{"formula": "Ba₄Sn₃MoO₁₂ (barium tin molybdenum oxide)", "sg": "I4/mmm", "xc": "r2SCAN+U", "Bader partial charge averaged over Ba sites [e]": 1.58, "Bader partial charge averaged over Sn sites [e]": 2.59, "Bader partial charge averaged over Mo sites [e]": 2.34, "Bader partial charge averaged over O sites [e]": -1.37}
{"formula": "RbHg₃F₉ (rubidium mercury fluoride)", "sg": "P6/mmm", "xc": "r2SCAN", "maximum ρλ over the transport axes [×10⁻¹⁶ Ω m²]": 35.0}
{"formula": "AgCuF₄ (silver copper fluoride)", "sg": "I4/mcm", "xc": "r2SCAN shifted to the HSE06 gap", "ordinary refractive index at 589 nm": 3.16, "index of refraction along c at a wavelength of 589 nm": 3.38}
{"formula": "Ta-Nb-Mo compound Ta₆NbMo₅", "sg": "Cmmm", "xc": "r2SCAN", "C44 [GPa]": 51.2, "C55 [GPa]": 44.1, "C66 [GPa]": 92.3}